Computed values

Ag₄MgZn₈ (space group Pmm2) was studied in DFT (r2SCAN), where its R(450 nm) equals 68 %, its R(550 nm) equals 62 %, its R(633 nm) equals 72 % and its R(650 nm) equals 74 %.
Within DFT (r2SCAN), La₃Ru (space group Cmcm) is found to have a R(450 nm) of 55 %, a R(550 nm) of 58 %, a R(633 nm) of 57 % and a R(650 nm) of 56 %.
Within DFT (r2SCAN), AlCCe₃ (space group Pm3̄m) is found to have a R(450 nm) of 43 %, a R(550 nm) of 50 %, a R(633 nm) of 53 % and a R(650 nm) of 54 %.
Within DFT (r2SCAN), Au₆CuPt₂ (space group C2/m) is found to have a R(450 nm) of 55 %, a R(550 nm) of 60 %, a R(633 nm) of 63 % and a R(650 nm) of 64 %.
Within DFT (r2SCAN), Al₃FeSc₂ (space group R3̄m) is found to have a R(450 nm) of 48 %, a R(550 nm) of 50 %, a R(633 nm) of 51 % and a R(650 nm) of 52 %.
Al₄CuRu₃ (space group Pmmm) was studied in DFT (r2SCAN), where its R(450 nm) equals 42 %, its R(550 nm) equals 52 %, its R(633 nm) equals 49 % and its R(650 nm) equals 48 %.
B₂Pd₃Pt₃ (space group Cmcm) was studied in DFT (r2SCAN), where its R(450 nm) equals 50 %, its R(550 nm) equals 52 %, its R(633 nm) equals 56 % and its R(650 nm) equals 57 %.
Within DFT (r2SCAN), NiSn₄ (space group Ccce) is found to have a R(450 nm) of 71 %, a R(550 nm) of 71 %, a R(633 nm) of 73 % and a R(650 nm) of 73 %.
Within DFT (r2SCAN), Ir2NiGa (space group P4/mmm) is found to have a R(450 nm) of 53 %, a R(550 nm) of 58 %, a R(633 nm) of 58 % and a R(650 nm) of 59 %.
Within DFT (r2SCAN), GeNb (space group P2₁3) is found to have a R(450 nm) of 46 %, a R(550 nm) of 48 %, a R(633 nm) of 53 % and a R(650 nm) of 53 %.
Within DFT (r2SCAN), B₄HfV (space group Immm) is found to have a R(450 nm) of 44 %, a R(550 nm) of 49 %, a R(633 nm) of 53 % and a R(650 nm) of 54 %.
Au₂C₃Ti₅ (space group R3̄m) was studied in DFT (r2SCAN), where its R(450 nm) equals 49 %, its R(550 nm) equals 50 %, its R(633 nm) equals 47 % and its R(650 nm) equals 46 %.
Co₂Fe₅ (space group R3̄m) was studied in DFT (r2SCAN), where its R(450 nm) equals 52 %, its R(550 nm) equals 52 %, its R(633 nm) equals 54 % and its R(650 nm) equals 55 %.
Within DFT (r2SCAN), DyNiSn (space group Pnma) is found to have a R(450 nm) of 43 %, a R(550 nm) of 42 %, a R(633 nm) of 48 % and a R(650 nm) of 49 %.
Within DFT (r2SCAN), Sr2Al2Ge3 (space group C2/m) is found to have a R(450 nm) of 45 %, a R(550 nm) of 42 %, a R(633 nm) of 40 % and a R(650 nm) of 40 %.
Ca₃Cu₃Si (space group C2/m) was studied in DFT (r2SCAN), where its R(450 nm) equals 49 %, its R(550 nm) equals 57 %, its R(633 nm) equals 62 % and its R(650 nm) equals 63 %.
Within r²SCAN+rVV10, AgAuTe (space group C2/m) is found to have a R(450 nm) of 42 %, a R(550 nm) of 40 %, a R(633 nm) of 41 % and a R(650 nm) of 42 %.
Al₄InRhSc (space group P4/mmm) was studied in DFT (r2SCAN), where its R(450 nm) equals 46 %, its R(550 nm) equals 52 %, its R(633 nm) equals 49 % and its R(650 nm) equals 50 %.
Ca₂La₂Pt₂Rh (space group C2/m) was studied in DFT (r2SCAN), where its R(450 nm) equals 45 %, its R(550 nm) equals 46 %, its R(633 nm) equals 46 % and its R(650 nm) equals 46 %.
Within DFT (r2SCAN), Hf₄NO (space group I4₁md) is found to have a R(450 nm) of 43 %, a R(550 nm) of 40 %, a R(633 nm) of 43 % and a R(650 nm) of 43 %.
Within r²SCAN+rVV10, Ge2Te2S (space group Cmc21) is found to have a R(450 nm) of 53 %, a R(550 nm) of 45 %, a R(633 nm) of 45 % and a R(650 nm) of 45 %.
AlScZn₂ (space group Amm2) was studied in DFT (r2SCAN), where its R(450 nm) equals 55 %, its R(550 nm) equals 59 %, its R(633 nm) equals 59 % and its R(650 nm) equals 60 %.
Within DFT (r2SCAN), Ag₃Y (space group Pm3̄n) is found to have a R(450 nm) of 58 %, a R(550 nm) of 65 %, a R(633 nm) of 64 % and a R(650 nm) of 64 %.
In₂MgNi (space group Cmcm) was studied in DFT (r2SCAN), where its R(450 nm) equals 66 %, its R(550 nm) equals 57 %, its R(633 nm) equals 54 % and its R(650 nm) equals 54 %.